First-principles data

| formula | symmetry | case | theory | remark | result |
|---|---|---|---|---|---|
| RhPt<sub>3</sub> | Pmmn, no. 59 | - | HSEsol | - | density of states within about 0.2 eV of the Fermi level 0.815 states/eV per atom |
| GdYIn<sub>2</sub>Al<sub>4</sub> | P4/mmm, no. 123 | - | GGA-PBEsol | - | formation energy -0.43 eV per atom |
| PdSn4 | Ccce | +1% biaxial strain in the (001) plane | r²SCAN | doubtful | density of states within about 0.2 eV of the Fermi level 0.370 states/eV per atom; energy relative to the unstrained cell 1.196 meV/atom |
| C<sub>6</sub>H<sub>4</sub>BrNO<sub>2</sub> | P1, no. 1 | P = 2 GPa | HSE06+D3(BJ) | - | electron effective mass 2.90 electron masses |
| VZr2NbO8 | Cmm2 | - | PET-OMat-S (machine-learned potential) | - | lowest optical phonon at the zone centre (negative if imaginary) 51.33 cm⁻¹ |
| La<sub>2</sub>BiAs | P4/mmm, no. 123 | - | r²SCAN | - | elastic constant C33 138.9 GPa; elastic constant C44 25.40 GPa; Poisson's ratio (Hill average) 0.246; longitudinal speed of sound in a polycrystal 3.919 km/s; transverse speed of sound in a polycrystal 2.274 km/s; elastic Debye temperature 233.3 K |
| SnCu<sub>2</sub>SbBi<sub>2</sub> | Cm, no. 8 | - | GGA-PBEsol | - | density of states within about 0.2 eV of the Fermi level 0.335 states/eV per atom |
| Al3Ga | Pm-3m | - | AM05 | doubtful | density of states within about 0.2 eV of the Fermi level 0.386 states/eV per atom |
| Cr<sub>2</sub>MoVN<sub>4</sub> | P-6m2, no. 187 | -0.75% (0001) biaxial strain | optB86b-vdW | - | calculated band gap 0.00 eV |
| PdPtNi<sub>6</sub> | P-6m2, no. 187 | moments aligned ferromagnetically | LDA | - | density of states within about 0.2 eV of the Fermi level 1.869 states/eV per atom; spin polarisation near the Fermi level -78.38 %; largest spin moment on one atom 0.715 μB |
| Ti2NbMoSe8 | Cm | - | r²SCAN+rVV10 | - | volume 21.9 Å³ per atom |
| CSi5 | C222 | +1.5% biaxial strain in the (010) plane | M05-2X | - | calculated band gap 2.56 eV |
| FeGa | Pm-3m, no. 221 | with the lattice vectors of AgGa | rSCAN | - | density of states within about 0.2 eV of the Fermi level 1.021 states/eV per atom; mean Fermi velocity 4.152 10⁵ m/s; spin polarisation near the Fermi level -63.07 %; largest spin moment on one atom 3.067 μB |
| ZnZr<sub>3</sub>C<sub>2</sub> | P6<sub>3</sub>/mmc, no. 194 | - | PET-OMat-S (machine-learned potential) | - | volume 15.8 Å³ per atom |
| MgLi<sub>2</sub>SiTe<sub>4</sub> | I-42m, no. 121 | - | HSE06 | doubtful | hole mass (harmonic mean over directions) 0.490 m_e |
| Pb<sub>2</sub>GeCdTe<sub>4</sub> | Cmmm, no. 65 | - | PET-OMat-S (machine-learned potential) | - | shear modulus (Hill average) 16.61 GPa; Young's modulus (Hill average) 43.87 GPa; Poisson's ratio (Hill average) 0.321; longitudinal speed of sound in a polycrystal 2.957 km/s; transverse speed of sound in a polycrystal 1.519 km/s; elastic Debye temperature 159.5 K |
| β-KrF<sub>2</sub> | - | P = 4 GPa | r²SCAN+D3(BJ) | - | lowest optical phonon at the zone centre (negative if imaginary) 36.89 cm⁻¹ |
| B2 CuZr | - | - | LDA | - | formation energy -0.11 eV per atom |
| Pt<sub>3</sub>Ag<sub>2</sub>Cu<sub>2</sub> | C2/m, no. 12 | - | HSE06 | - | density of states within about 0.2 eV of the Fermi level 0.424 states/eV per atom |
| ordered La<sub>2</sub>AgIn<sub>0.5</sub>Ga<sub>0.5</sub> | R-3m, no. 166 | - | HSE06 | - | calculated band gap 0.00 eV |
| Ge<sub>6</sub>H<sub>12</sub>N<sub>3</sub>OP | R3m, no. 160 | - | rVV10 | without LO-TO splitting | highest zone-center phonon 2101 cm⁻¹ |
| ZrVS2Se2 | P-3m1 | -1% biaxial strain in the (0001) plane | rev-vdW-DF2 | doubtful: the average over energy may be far from the value at the Fermi level itself, and can even change the other way | density of states within about 0.2 eV of the Fermi level 0.346 states/eV per atom |
| ordered Cd<sub>0.5</sub>Zn<sub>0.5</sub>Te | R3m, no. 160 | -2% (0001) biaxial strain | GGA-PBEsol | - | strain normal to the (0001) plane 1.458 % |
| Si7C5Ge2 | R3m | at 4 GPa | rVV10 | - | density of states within about 0.4 eV of the Fermi level 0.185 states/eV per atom |